First-principles data

[harmonic transition-state theory on RPBE//rev-vdW-DF2] splitting of surface-bound O3 into surface-bound O2 and O on the ruthenium (0001) surface already carrying 1.9 cyclopentadienyl ligands per square nanometer, 1.59 nm² cell (remark: an adsorbed state may be short-lived; no saddle, as the path falls straight to the products; may be too fast, as any rise to the separated fragments isn't counted; a reactant or product has no intact minimum): log10 of the backward rate constant in s⁻¹ (300 °C, per site at unit coverages) = -11.4